Q: What does MACE-MPA-0 (machine-learned potential) give for HfN$_5$NbTi$_2$Zr in Imm2, orthorhombic?
A: The bulk modulus B$_0$ is 262 GPa.

Task: estimate the MACE-MPA-0 (machine-learned potential) result for the (100) face of t-zirconia (10.9 Å thick film).
Answer: E$_{surf}$ 0.81 J m-2
In experiments on ZrO2 (tetragonal, P42/nmc), the mean surface energy is 0.9 J/m² (nanostructure, surface enthalpy, nanocrystalline samples, area from XRD crystallite size, oxide melt solution calorimetry).

Q: What does DFT (PBEsol) give for the (100) face of AlLaTe$_3$ in I$\bar{4}$m2, tetragonal (4.4 Å thick film)?
A: The E$_{surf}$ is 0.36 J m-2.

Task: estimate the GLLB-SC result for Si$_5$Sn in P3m1, trigonal.
Answer: hole eff. mass (directional harmonic avg.) 0.207 m0

Task: estimate the DFT (r2SCAN) result for a neutral N self-interstitial in ordered Sc$_{0.5}$Ga$_{0.5}$N in P3m1, trigonal (simulation box of 36 atoms).
Answer: total spin magnetic moment of the cell 1 μ_B and maximum local spin moment 0.423 μ_B

Q: What does DFT (PBEsol) give for the (11-20) surface of CdZnSSe in R3m (6.0 Å film)?
A: The E$_{surf}$ is 0.35 J m-2.

Q: What does GFN1-xTB (tight binding) give for a neutral Ge antisite on the C site in CGe$_3$ in P6$_3$mc, hexagonal (simulation box of 32 atoms)?
A: The mean density of states in a window of roughly ±0.4 eV centred on E$_F$ is 0.184 states/eV per atom.

Task: estimate the PW91 result for CoNi$_2$Si$_6$ in Immm, orthorhombic.
Answer: cell volume per atom 13.2 Å3/atom

Task: estimate the DFT (PBEsol) result for a vanadium atom occupying a Ti lattice site (10-fold site) in ordered TiPtGe$_{0.5}$Si$_{0.5}$ in R3m, rhombohedral (biaxial ε$_∥$ = -0.8% in (0001) ({111} in cubic indices), 1/8 substitution).
Answer: total spin magnetic moment of the cell 1 μ_B and maximum local spin moment 1.177 μ_B

Task: estimate the DFT (r2SCAN) result for a neutral S self-interstitial in wurtzite cadmium sulfide in P6$_3$mc, hexagonal (simulation box of 36 atoms).
Answer: maximum host-atom displacement 1.147 angstrom

Q: What does DFT (PBE) give for the (110) face of CGeSi$_4$ in P$\bar{1}$, triclinic (9.2 Å thick film)?
A: The E$_{surf}$ is 1.83 J m-2.

Task: estimate the DFT (r2SCAN) result for a sheet of BN in P-6m2 (1 layer).
Answer: ionization energy 6.05 eV